Computed values

Calculations on gas-phase negative ion formation via e⁻ + GeFCl3 → GeFCl2 + Cl⁻ with B2GP-PLYP-D3(BJ)//ωB97X-D3(BJ) (remark: not checked against measurements) yield a thermochemical threshold energy at 0 K of 0.33 eV.
Calculations on the gas-phase dissociative electron attachment e⁻ + Hf(MeCp)2 → Hf(MeCp)⁻ + MeCp with B2GP-PLYP-D3(BJ)//ωB97X-D3(BJ) (remark: not checked against measurements; a ground state's spin is unsure; spin-contaminated) yield a thermochemical threshold energy at 0 K of 4.45 eV.
With ωB97M-V//ωB97X-D3(BJ), we obtain for the gas-phase ion-pair formation e⁻ + In(O)H → InH⁺ + O⁻ + e⁻ (remark: not checked against measurements) a thermochemical threshold energy at 0 K of 9.80 eV.
Calculations on the gas-phase dissociative ionization e⁻ + Ru(NMe2)2 → Ru(NMe2)⁺ + NMe2 + 2 e⁻ with PBE0-D3(BJ)//ωB97X-D3(BJ) (remark: not checked against measurements; a ground state's spin is unsure) yield a thermochemical threshold energy at 0 K of 9.48 eV.
Calculations on the gas-phase ion-pair formation e⁻ + Ta(NEtMe) → Ta⁻ + NEtMe⁺ (rearranged) + e⁻ with B2GP-PLYP-D3(BJ)//ωB97X-D3(BJ) (remark: not checked against measurements; spin-contaminated; an atom's spin-orbit lowering may be too small) yield a thermochemical threshold energy at 0 K of 8.96 eV.
With r2SCAN-D4//ωB97X-D3(BJ), we obtain for the cleavage of gaseous (LiBr)2 into the monomer anion LiBr⁻ and a neutral LiBr monomer upon electron capture (remark: not checked against measurements) a thermochemical threshold energy at 0 K of 1.33 eV.
Calculations on the gas-phase dissociative electron attachment e⁻ + BF3(NCMe) → BF2(NCMe) + F⁻ (NCMe: acetonitrile) with ωB97M-V//ωB97X-D3(BJ) (remark: not checked against measurements) yield a thermochemical threshold energy at 0 K of 2.55 eV.
With r2SCAN-D4//ωB97X-D3(BJ), we obtain for the gas-phase electron-impact dissociative ionization SeBr2 + e⁻ → Br⁺ + SeBr + 2e⁻ (remark: not checked against measurements) a thermochemical threshold energy at 0 K of 13.87 eV.
With r2SCAN-D4//ωB97X-D3(BJ), we obtain for the gas-phase ion-pair formation e⁻ + HNsBu2 → CH3CH2CH(CH3)NHC(CH3)CH2CH3⁺ + H⁻ + e⁻ (parent molecule: di-sec-butylamine) (remark: not checked against measurements) a thermochemical threshold energy at 0 K of 7.62 eV.
Calculations on the gas-phase dissociative electron attachment e⁻ + CH2FCF2 → CH2=CF2 + F⁻ (parent molecule: 1,1,2-trifluoroethyl radical) with PBE0-D3(BJ)//ωB97X-D3(BJ) (remark: not checked against measurements) yield a thermochemical threshold energy at 0 K of -1.15 eV.
With PBE0-D3(BJ)//ωB97X-D3(BJ), we obtain for the gas-phase dissociative ionization e⁻ + FeCpH(CO)2 → FeCpH(CO)⁺ (rearranged) + CO + 2 e⁻ (remark: not checked against measurements) a thermochemical threshold energy at 0 K of 8.58 eV.
Calculations on the gas-phase dissociative ionization e⁻ + Ta(OEt)2 → Ta(OEt) + OEt⁺ (rearranged) + 2 e⁻ with r2SCAN-D4//ωB97X-D3(BJ) (remark: not checked against measurements; a ground state's spin is unsure) yield a thermochemical threshold energy at 0 K of 11.93 eV.
With B2GP-PLYP-D3(BJ)//ωB97X-D3(BJ), we obtain for the gas-phase electron-impact dissociative ionization CF + e⁻ → F⁺ + C + 2e⁻ (remark: not checked against measurements) a thermochemical threshold energy at 0 K of 22.96 eV.
Calculations on the gas-phase dissociative electron attachment e⁻ + SiF3(SMe) → SiF3⁻ + SMe with r2SCAN-D4//ωB97X-D3(BJ) (remark: not checked against measurements) yield a thermochemical threshold energy at 0 K of 1.66 eV.
Calculations on the gas-phase dissociative ionization e⁻ + 1,2,4,5-C6H2F4 → C6HF4 (SMILES Fc1[c]c(F)c(F)cc1F) + H⁺ + 2 e⁻ (parent molecule: 1,2,4,5-tetrafluorobenzene) with PBE0-D3(BJ)//ωB97X-D3(BJ) yield a thermochemical threshold energy at 0 K of 18.53 eV.
With PBE0-D3(BJ)//ωB97X-D3(BJ), we obtain for the gas-phase dissociative ionization e⁻ + guan → (CH3)2CHNCNCH(CH3)2 + NMe2⁺ + 2 e⁻ (parent molecule: the neutral radical of the N,N'-diisopropyl-2-dimethylamidoguanidinato ligand) (remark: not checked against measurements; a ground state's spin is unsure; the ion is taken intact, though it has a lower isomer) a thermochemical threshold energy at 0 K of 9.47 eV.
With r2SCAN-D4//ωB97X-D3(BJ), we obtain for the gas-phase dissociative ionization e⁻ + B(OMe)2 → B(OMe)⁺ + OCH3 + 2 e⁻ (remark: not checked against measurements) a thermochemical threshold energy at 0 K of 12.45 eV.
With CCSD(T)//ωB97X-D3(BJ), we obtain for the gas-phase dissociative ionization e⁻ + MoO2Et → Mo(O)Et + O⁺ + 2 e⁻ (remark: not checked against measurements; a large triples correction) a thermochemical threshold energy at 0 K of 20.40 eV.
With r2SCAN-D4//ωB97X-D3(BJ), we obtain for the gas-phase dissociative ionization e⁻ + SiMe2Br2 → SiMe2Br⁺ + Br + 2 e⁻ (remark: not checked against measurements) a thermochemical threshold energy at 0 K of 10.84 eV.
Calculations on the gas-phase electron-impact dissociative ionization WI + e⁻ → I⁺ + W + 2e⁻ with PBE0-D3(BJ)//ωB97X-D3(BJ) (remark: not checked against measurements; includes a large, rough spin-orbit shift; a ground state's spin is unsure) yield a thermochemical threshold energy at 0 K of 13.27 eV.
With r2SCAN-D4//ωB97X-D3(BJ), we obtain for the gas-phase dissociative ionization e⁻ + MoCp(NO) → Mo(NO) + Cp⁺ + 2 e⁻ (remark: not checked against measurements; a ground state's spin is unsure) a thermochemical threshold energy at 0 K of 11.61 eV.
Calculations on electron ionization of gaseous HfF with loss of a neutral fluorine atom to leave Hf⁺ + 2e⁻ with r2SCAN-D4//ωB97X-D3(BJ) (remark: not checked against measurements; includes a large, rough spin-orbit shift; an atom's spin-orbit lowering may be too small) yield a thermochemical threshold energy at 0 K of 13.45 eV.
Calculations on the gas-phase dissociative electron attachment e⁻ + MgH(tBu) → Mg(tBu)⁻ + H with r2SCAN-D4//ωB97X-D3(BJ) (remark: not checked against measurements) yield a thermochemical threshold energy at 0 K of 1.82 eV.
With B2GP-PLYP-D3(BJ)//ωB97X-D3(BJ), we obtain for electron-impact cracking of SbBr2(NH2) gas to SbBr(NH2)⁺ + Br + 2e⁻ (remark: not checked against measurements) a thermochemical threshold energy at 0 K of 10.06 eV.